Computed values

1. a-In-Zn-O (cation ratio In:Zn = 1:5), Zn atom (bonded to 4 O; 3.76 Å from the defect) at an O vacancy (charge +2; the missing O was bonded to 4 Zn; nearest metals Zn at 2.0 Å, Zn at 2.1 Å, Zn at 2.3 Å, Zn at 2.5 Å and Zn at 3.3 Å): r2SCAN meta-GGA (remark: not checked against measurements; a learned potential made the glass; includes a lasting rearrangement of the glass; without the cell's charged background, about 0.2 eV higher per unit of positive charge; with the core hole its sign may differ) Zn 1s XPS binding energy shift (initial-state approximation) referenced to the mean of all Zn sites in the defect-free film 0.14 eV, Zn 1s BE shift (initial state only, same atom, defective minus pristine) 0.16 eV
2. a-In-Zn-O (cation ratio In:Zn = 1:3), Zn atom (bonded to 4 O; 2.95 Å from the defect) at an O vacancy holding one H (charge +1; as H on metal; the missing O was bonded to 4 Zn; nearest metals Zn at 1.9 Å, Zn at 2.0 Å, Zn at 2.0 Å, Zn at 3.0 Å and Zn at 3.5 Å): r2SCAN meta-GGA (remark: not checked against measurements; a learned potential made the glass; without the cell's charged background, about 0.2 eV higher per unit of positive charge; with the core hole its sign may differ) Zn 1s XPS binding energy shift (initial-state approximation) referenced to the mean of all Zn sites in the defect-free film 0.23 eV, Zn 1s BE shift (initial state only, same atom, defective minus pristine) 0.43 eV
3. a-Ga-Zn-O (cation ratio Ga:Zn = 1:5), Zn atom (neighbours O at 1.94, 1.95 and 2.01 Å; H at 1.61 Å; nearest metal Zn at 2.93 Å; 1.61 Å from the defect) at interstitial H (charge -1; as H on metal; nearest metals Zn at 1.6 Å, Ga at 1.7 Å, Ga at 3.1 Å, Zn at 3.2 Å and Zn at 3.4 Å): r2SCAN meta-GGA (remark: not checked against measurements; a learned potential made the glass; usually not the lowest form at this charge; without the cell's charged background, about 0.2 eV higher per unit of positive charge; with the core hole its sign may differ) Zn 1s XPS binding energy shift (initial-state approximation) referenced to the mean of all Zn sites in the defect-free film 0.31 eV, Zn 1s BE shift (initial state only, same atom, defective minus pristine) -0.05 eV
4. a-Ga-Zn-O (cation ratio Ga:Zn = 1:2), Zn atom (bonded to 4 O; 2.44 Å from the defect) at interstitial H (charge -1; as a hydroxyl; nearest metals Ga at 2.4 Å, Zn at 2.4 Å, Zn at 2.5 Å, Zn at 2.6 Å and Zn at 2.7 Å): r2SCAN meta-GGA (remark: not checked against measurements; a learned potential made the glass; metals trap two of the electrons, and in HSE06 such forms are almost never as stable as charge +1; without the cell's charged background, about 0.2 eV higher per unit of positive charge; with the core hole its sign may differ) Zn 1s XPS binding energy shift (initial-state approximation) referenced to the mean of all Zn sites in the defect-free film 0.23 eV, Zn 1s BE shift (initial state only, same atom, defective minus pristine) 0.79 eV
5. amorphous In-Ga-Zn-O (In:Ga:Zn = 4:2:3), Zn atom (bonded to 4 O; 3.75 Å from the defect) at interstitial H (charge -1; as H on metal; nearest metals Zn at 1.6 Å, In at 2.0 Å, Zn at 2.7 Å, Zn at 2.8 Å and Zn at 3.1 Å): r2SCAN meta-GGA (remark: not checked against measurements; a learned potential made the glass; usually not the lowest form at this charge; includes a lasting rearrangement of the glass; without the cell's charged background, about 0.2 eV higher per unit of positive charge; with the core hole its sign may differ) Zn 1s XPS binding energy shift (initial-state approximation) referenced to the mean of all Zn sites in the defect-free film -0.17 eV, Zn 1s BE shift (initial state only, same atom, defective minus pristine) -0.06 eV
6. a-In-Zn-O (cation ratio In:Zn = 2:1), Zn atom (bonded to 5 O; to 4 O without the defect; 2.52 Å from the defect) at interstitial H (charge +1; as a hydroxyl; nearest metals Zn at 2.4 Å, In at 2.5 Å, Zn at 2.5 Å, In at 2.9 Å and Zn at 3.1 Å): r2SCAN meta-GGA (remark: not checked against measurements; a learned potential made the glass; without the cell's charged background, about 0.2 eV higher per unit of positive charge; with the core hole its sign may differ) Zn 1s XPS binding energy shift (initial-state approximation) referenced to the mean of all Zn sites in the defect-free film -0.12 eV, Zn 1s BE shift (initial state only, same atom, defective minus pristine) 0.34 eV
7. amorphous In-Ga-Zn-O (In:Ga:Zn = 5:1:3), Zn atom (bonded to 5 O; 2.53 Å from the defect) at interstitial H (charge -1; as H on metal; nearest metals In at 1.8 Å, In at 2.0 Å, Zn at 2.5 Å, Zn at 2.7 Å and In at 2.9 Å): r2SCAN meta-GGA (remark: not checked against measurements; a learned potential made the glass; usually not the lowest form at this charge; without the cell's charged background, about 0.2 eV higher per unit of positive charge; with the core hole its sign may differ) Zn 1s XPS binding energy shift (initial-state approximation) referenced to the mean of all Zn sites in the defect-free film 0.11 eV, Zn 1s BE shift (initial state only, same atom, defective minus pristine) 0.13 eV
8. a-Ga-Zn-O (cation ratio Ga:Zn = 2:1), Zn atom (with a share of the trapped electrons; neighbours O at 1.99, 2.10 and 2.35 Å; nearest metal Ga at 2.37 Å; 3.24 Å from the defect) at an O vacancy holding one H (charge -1; as H on metal; the missing O was bonded to 2 Ga and 2 Zn; nearest metals Ga at 1.6 Å, Ga at 2.1 Å, Zn at 2.4 Å, Zn at 3.3 Å and Zn at 3.4 Å): r2SCAN meta-GGA (remark: not checked against measurements; a learned potential made the glass; metals trap two of the electrons; includes a lasting rearrangement of the glass; without the cell's charged background, about 0.2 eV higher per unit of positive charge; with the core hole its sign may differ) Zn 1s XPS binding energy shift (initial-state approximation) referenced to the mean of all Zn sites in the defect-free film 0.72 eV, Zn 1s BE shift (initial state only, same atom, defective minus pristine) 0.36 eV
9. amorphous In-Ga-Zn-O (In:Ga:Zn = 2:1:3), Zn atom (bonded to 4 O; 3.79 Å from the defect) at an O vacancy with one H 2.2 Å away (charge -1; as H on metal; the missing O was bonded to 1 Ga and 2 Zn; the metals nearest to the vacant site are In at 1.6 Å, In at 1.8 Å, Ga at 2.5 Å, Zn at 2.6 Å and Zn at 3.2 Å): r2SCAN meta-GGA (remark: not checked against measurements; a learned potential made the glass; the structure isn't a minimum in HSE06; metals trap two of the electrons, and in HSE06 such forms are almost never as stable as charge +1; includes a lasting rearrangement of the glass; without the cell's charged background, about 0.2 eV higher per unit of positive charge; with the core hole its sign may differ) Zn 1s XPS binding energy shift (initial-state approximation) referenced to the mean of all Zn sites in the defect-free film 0.15 eV, Zn 1s BE shift (initial state only, same atom, defective minus pristine) -0.07 eV
10. a-In-Zn-O (cation ratio In:Zn = 1:2), Zn atom (bonded to 4 O; 2.93 Å from the defect) at interstitial H (charge -1; as H on metal; nearest metals Zn at 1.7 Å, In at 2.0 Å, Zn at 2.7 Å, In at 2.8 Å and Zn at 2.9 Å): r2SCAN meta-GGA (remark: not checked against measurements; a learned potential made the glass; usually not the lowest form at this charge; includes a lasting rearrangement of the glass; without the cell's charged background, about 0.2 eV higher per unit of positive charge; with the core hole its sign may differ) Zn 1s XPS binding energy shift (initial-state approximation) referenced to the mean of all Zn sites in the defect-free film 0.02 eV, Zn 1s BE shift (initial state only, same atom, defective minus pristine) 0.04 eV
11. amorphous In-Ga-Zn-O (In:Ga:Zn = 5:1:6), Zn atom (bonded to 4 O; 3.24 Å from the defect) at an O vacancy (charge 0; the missing O was bonded to 1 In and 2 Zn; nearest metals In at 1.3 Å, Zn at 1.7 Å, Zn at 2.7 Å, Zn at 2.8 Å and Zn at 3.2 Å): r2SCAN meta-GGA (remark: not checked against measurements; a learned potential made the glass; includes a lasting rearrangement of the glass; with the core hole its sign may differ) Zn 1s XPS binding energy shift (initial-state approximation) referenced to the mean of all Zn sites in the defect-free film 0.54 eV, Zn 1s BE shift (initial state only, same atom, defective minus pristine) 0.45 eV
12. amorphous In-Ga-Zn-O (In:Ga:Zn = 1:3:6), Zn atom (bonded to 4 O; 2.75 Å from the defect) at an O vacancy (charge 0; the missing O was bonded to 1 In, 1 Ga and 2 Zn; nearest metals Zn at 1.6 Å, Zn at 1.7 Å, In at 2.2 Å, Ga at 2.4 Å and Zn at 2.8 Å): r2SCAN meta-GGA (remark: not checked against measurements; a learned potential made the glass; with the core hole its sign may differ) Zn 1s XPS binding energy shift (initial-state approximation) referenced to the mean of all Zn sites in the defect-free film 0.40 eV, Zn 1s BE shift (initial state only, same atom, defective minus pristine) 0.08 eV
13. amorphous In-Ga-Zn-O (In:Ga:Zn = 1:3:2), Zn atom (bonded to 4 O; to 5 O without the defect; 2.27 Å from the defect) at an O vacancy (charge 0; the missing O was bonded to 2 Ga and 2 Zn; nearest metals Zn at 1.5 Å, Ga at 1.5 Å, Zn at 2.3 Å, Ga at 2.3 Å and Ga at 3.5 Å): r2SCAN meta-GGA (remark: not checked against measurements; a learned potential made the glass; with the core hole its sign may differ) Zn 1s XPS binding energy shift (initial-state approximation) referenced to the mean of all Zn sites in the defect-free film 0.66 eV, Zn 1s BE shift (initial state only, same atom, defective minus pristine) 0.36 eV
14. amorphous In-Ga-Zn oxide (In:Ga:Zn = 1:2:1), Zn atom (bonded to 5 O; to 4 O without the defect; 3.97 Å from the defect) at an O vacancy with one H 2.4 Å away (charge -1; as H on metal; the missing O was bonded to 3 Ga; the metals nearest to the vacant site are Ga at 1.4 Å, Zn at 2.0 Å, Ga at 2.3 Å, Zn at 3.0 Å and Ga at 3.2 Å): r2SCAN meta-GGA (remark: not checked against measurements; a learned potential made the glass; metals trap two of the electrons, and in HSE06 such forms are almost never as stable as charge +1; without the cell's charged background, about 0.2 eV higher per unit of positive charge; with the core hole its sign may differ) Zn 1s XPS binding energy shift (initial-state approximation) referenced to the mean of all Zn sites in the defect-free film -0.58 eV, Zn 1s BE shift (initial state only, same atom, defective minus pristine) -0.68 eV
15. amorphous In-Ga-Zn oxide (In:Ga:Zn = 2:1:2), Zn atom (bonded to 4 O; 2.43 Å from the defect) at interstitial H (charge -1; as a hydroxyl; nearest metals Zn at 2.4 Å, Zn at 2.5 Å, In at 2.7 Å, In at 2.9 Å and In at 3.0 Å): r2SCAN meta-GGA (remark: not checked against measurements; a learned potential made the glass; it may ionize in a larger cell; metals trap two of the electrons, and in HSE06 such forms are almost never as stable as charge +1; includes a lasting rearrangement of the glass; without the cell's charged background, about 0.2 eV higher per unit of positive charge; with the core hole its sign may differ) Zn 1s XPS binding energy shift (initial-state approximation) referenced to the mean of all Zn sites in the defect-free film -0.09 eV, Zn 1s BE shift (initial state only, same atom, defective minus pristine) 0.06 eV
16. amorphous In-Ga-Zn-O (In:Ga:Zn = 2:1:1), Zn atom (with a share of the trapped electrons; neighbours O at 1.93, 1.94 and 2.04 Å; nearest metal Zn at 2.83 Å; 1.55 Å from the defect) at an O vacancy (charge 0; the missing O was bonded to 3 In and 1 Zn; nearest metals Zn at 1.5 Å, In at 2.1 Å, In at 2.1 Å, In at 2.6 Å and In at 3.5 Å): r2SCAN meta-GGA (remark: not checked against measurements; a learned potential made the glass; it may ionize in a larger cell; with the core hole its sign may differ) Zn 1s XPS binding energy shift (initial-state approximation) referenced to the mean of all Zn sites in the defect-free film 0.69 eV, Zn 1s BE shift (initial state only, same atom, defective minus pristine) 0.89 eV
17. a-InGaZnO4 at a low density of 4.75 g/cm³, Zn atom (bonded to 4 O; 3.16 Å from the defect) at an O vacancy with one H 4.1 Å away (charge +1; as H on metal; the missing O was bonded to 2 Ga and 1 Zn; the metals nearest to the vacant site are Zn at 2.0 Å, Ga at 2.5 Å, Ga at 3.3 Å, In at 3.6 Å and In at 3.7 Å): r2SCAN meta-GGA (remark: not checked against measurements; a learned potential made the glass; includes a lasting rearrangement of the glass; without the cell's charged background, about 0.2 eV higher per unit of positive charge; with the core hole its sign may differ) Zn 1s XPS binding energy shift (initial-state approximation) referenced to the mean of all Zn sites in the defect-free film -0.32 eV, Zn 1s BE shift (initial state only, same atom, defective minus pristine) 0.30 eV
18. a-Ga-Zn-O (cation ratio Ga:Zn = 5:1), Zn atom (with a share of the trapped electrons; neighbours O at 1.94, 2.05 and 2.31 Å; nearest metal Ga at 2.49 Å; 3.03 Å from the defect) at interstitial H (charge -1; as a hydroxyl; nearest metals Ga at 2.4 Å, Ga at 2.5 Å, Ga at 2.5 Å, Ga at 2.6 Å and Zn at 2.6 Å): r2SCAN meta-GGA (remark: not checked against measurements; a learned potential made the glass; metals trap two of the electrons; includes a lasting rearrangement of the glass; without the cell's charged background, about 0.2 eV higher per unit of positive charge; with the core hole its sign may differ) Zn 1s XPS binding energy shift (initial-state approximation) referenced to the mean of all Zn sites in the defect-free film 0.56 eV, Zn 1s BE shift (initial state only, same atom, defective minus pristine) 0.65 eV
19. a-In-Zn-O (cation ratio In:Zn = 1:1), Zn atom (bonded to 4 O; 2.85 Å from the defect) at interstitial H (charge -1; as a hydroxyl; nearest metals In at 2.2 Å, Zn at 2.3 Å, Zn at 2.3 Å, Zn at 2.5 Å and Zn at 2.8 Å): r2SCAN meta-GGA (remark: not checked against measurements; a learned potential made the glass; it may ionize in a larger cell; metals trap two of the electrons, and in HSE06 such forms are almost never as stable as charge +1; without the cell's charged background, about 0.2 eV higher per unit of positive charge; with the core hole its sign may differ) Zn 1s XPS binding energy shift (initial-state approximation) referenced to the mean of all Zn sites in the defect-free film 0.06 eV, Zn 1s BE shift (initial state only, same atom, defective minus pristine) 0.07 eV
20. amorphous In-Ga-Zn-O (In:Ga:Zn = 10:1:1), Zn atom (bonded to 4 O; 2.91 Å from the defect) at interstitial H (charge -1; as a hydroxyl; nearest metals In at 2.7 Å, In at 2.8 Å, Zn at 2.9 Å, In at 3.2 Å and In at 3.3 Å): r2SCAN meta-GGA (remark: not checked against measurements; a learned potential made the glass; it may ionize in a larger cell; metals trap two of the electrons, and in HSE06 such forms are almost never as stable as charge +1; without the cell's charged background, about 0.2 eV higher per unit of positive charge; with the core hole its sign may differ) Zn 1s XPS binding energy shift (initial-state approximation) referenced to the mean of all Zn sites in the defect-free film -0.07 eV, Zn 1s BE shift (initial state only, same atom, defective minus pristine) -0.07 eV
21. amorphous In-Ga-Zn-O (In:Ga:Zn = 2:3:1), Zn atom (bonded to 5 O; 2.94 Å from the defect) at an O vacancy (charge 0; the missing O was bonded to 2 In and 2 Ga; nearest metals Ga at 1.6 Å, In at 1.8 Å, In at 2.5 Å, Ga at 2.8 Å and Zn at 2.9 Å): r2SCAN meta-GGA (remark: not checked against measurements; a learned potential made the glass; with the core hole its sign may differ) Zn 1s XPS binding energy shift (initial-state approximation) referenced to the mean of all Zn sites in the defect-free film 0.25 eV, Zn 1s BE shift (initial state only, same atom, defective minus pristine) 0.10 eV
22. a-Ga-Zn-O (cation ratio Ga:Zn = 1:1), Zn atom (bonded to 3 O; to 4 O without the defect; 1.88 Å from the defect) at an O vacancy (charge 0; the missing O was bonded to 1 Ga and 3 Zn; nearest metals Zn at 1.5 Å, Zn at 1.6 Å, Zn at 1.9 Å, Ga at 1.9 Å and Zn at 3.7 Å): r2SCAN meta-GGA (remark: not checked against measurements; a learned potential made the glass; with the core hole its sign may differ) Zn 1s XPS binding energy shift (initial-state approximation) referenced to the mean of all Zn sites in the defect-free film 0.95 eV, Zn 1s BE shift (initial state only, same atom, defective minus pristine) 0.82 eV
23. amorphous In-Ga-Zn-O (In:Ga:Zn = 1:1:2), Zn atom (neighbours O at 1.90, 1.94 and 2.05 Å; H at 1.68 Å; nearest metal Zn at 2.74 Å; 1.68 Å from the defect) at an O vacancy holding two H (charge +2; as one H on metal and a hydroxyl; the missing O was bonded to 1 In, 1 Ga and 2 Zn; nearest metals Zn at 2.0 Å, Zn at 2.0 Å, In at 2.2 Å, Ga at 2.4 Å and Zn at 3.4 Å): r2SCAN meta-GGA (remark: not checked against measurements; a learned potential made the glass; without the cell's charged background, about 0.2 eV higher per unit of positive charge; with the core hole its sign may differ) Zn 1s XPS binding energy shift (initial-state approximation) referenced to the mean of all Zn sites in the defect-free film 1.00 eV, Zn 1s BE shift (initial state only, same atom, defective minus pristine) 0.91 eV
24. amorphous In-Ga-Zn-O (In:Ga:Zn = 3:1:2), Zn atom (bonded to 4 O; 3.81 Å from the defect) at interstitial H (charge -1; as a hydroxyl; nearest metals Zn at 2.4 Å, Zn at 2.5 Å, Ga at 2.9 Å, Ga at 3.2 Å and In at 3.3 Å): r2SCAN meta-GGA (remark: not checked against measurements; a learned potential made the glass; it may ionize in a larger cell; metals trap two of the electrons, and in HSE06 such forms are almost never as stable as charge +1; includes a lasting rearrangement of the glass; without the cell's charged background, about 0.2 eV higher per unit of positive charge; with the core hole its sign may differ) Zn 1s XPS binding energy shift (initial-state approximation) referenced to the mean of all Zn sites in the defect-free film -0.09 eV, Zn 1s BE shift (initial state only, same atom, defective minus pristine) -0.01 eV
25. amorphous In-Ga-Zn-O (In:Ga:Zn = 3:1:1), Zn atom (bonded to 4 O; to 5 O without the defect; 2.43 Å from the defect) at an O vacancy with one H 3.9 Å away (charge +1; as H on metal; the missing O was bonded to 1 In and 3 Zn; the metals nearest to the vacant site are Zn at 2.0 Å, Zn at 2.1 Å, Zn at 2.4 Å, In at 2.5 Å and In at 3.0 Å): r2SCAN meta-GGA (remark: not checked against measurements; a learned potential made the glass; without the cell's charged background, about 0.2 eV higher per unit of positive charge; with the core hole its sign may differ) Zn 1s XPS binding energy shift (initial-state approximation) referenced to the mean of all Zn sites in the defect-free film 0.11 eV, Zn 1s BE shift (initial state only, same atom, defective minus pristine) 0.31 eV
26. a-In-Zn-O (cation ratio In:Zn = 5:1), Zn atom (bonded to 4 O; 3.07 Å from the defect) at interstitial H (charge -1; as H on metal; nearest metals Zn at 1.7 Å, In at 2.2 Å, In at 2.4 Å, Zn at 3.1 Å and In at 3.1 Å): r2SCAN meta-GGA (remark: not checked against measurements; a learned potential made the glass; usually not the lowest form at this charge; includes a lasting rearrangement of the glass; without the cell's charged background, about 0.2 eV higher per unit of positive charge; with the core hole its sign may differ) Zn 1s XPS binding energy shift (initial-state approximation) referenced to the mean of all Zn sites in the defect-free film -0.38 eV, Zn 1s BE shift (initial state only, same atom, defective minus pristine) -0.04 eV